First-principles data

At the PET-OMAD-S (machine-learned potential) level, the (11-20) surface of CuPt-ordered Ga2AsSb (R3m) (4.2 Å film) shows a surface formation energy of 0.5 J m⁻².
At the PBEsol level, the (11-20) ferroelectric LiO3Ta surface (R3c) (10.3 Å film) shows an electron affinity (EA) of 3.4 eV.
According to LDA (VWN), a (001)-cut slab of Ta (about 13 Å thick) has a N(E) within ~0.2 eV of EF of 0.985 states/eV per atom.
According to PBEsol, a neutral H interstitial defect in CsCl-type HgLi (Pm-3m) (32-atom cell) has a maximum host-atom displacement of 0.299 Å.
At the r2SCAN level, the (001) surface of La3SiI5 (P-1) (9.1 Å film) shows an electron affinity (EA) of 3.3 eV.
At the MACE-MPA-0 (machine-learned potential) level, cadmium zinc telluride (Cd2ZnTe3) (Cmc21) shows a Hill-averaged shear modulus GH of 14.45 GPa, an E_Hill of 38.42 GPa, a polycrystalline Poisson's ratio ν (Hill average) of 0.330, a longitudinal wave velocity of the polycrystalline aggregate of 3.236 km s⁻¹, an isotropic aggregate VS of 1.631 km s⁻¹ and a Debye temperature (elastic) of 167.6 K.
At the PBEsol level, the (11-20) WC-type NNb surface (P-6m2) (7.3 Å film) shows an average nearest-neighbor distance ⟨dNN⟩ of 2.130 Å, a z_max − z_min of the slab's atomic positions of 5.681 Å and a shortest nearest-neighbor distance of 2.041 Å.
At the MACE-MPA-0 (machine-learned potential) level, ordered RbPbCl1.5I0.5Br (Pmm2) shows a cell volume per atom of 42 A^3/atom.
According to PBE, ordered AlP0.5As0.5 (P3m1) (under +1.2% of biaxial strain in the (0001) plane) has a unit-cell edge length a of 4.011 Å and a unit cell dimension c of 6.486 Å.
At the PBE level, a neutral Pt vacancy (site 2 of 3) in PdPtGe (P1) (27-atom cell) shows a N(E) within ~0.4 eV of EF of 0.252 states/eV per atom.
At the PET-OMat-S+D3(BJ) (machine-learned potential) level, a neutral Sc-on-La antisite in LaScAl2O6 (Imm2) (40-atom cell, from the pure elements) shows a defect formation energy of 0.8 eV.
At the PBEsol level, Sb replacing Si in GeN2OSi (Cm) (1 in 6) shows a unit-cell edge length a of 5.661 Å, a cell length b of 9.352 Å, a unit cell dimension c of 5.040 Å, an avg. dopant–NN distance (4 neighbors) of 2.042 Å and a relative change in volume per atom of 3.964 %.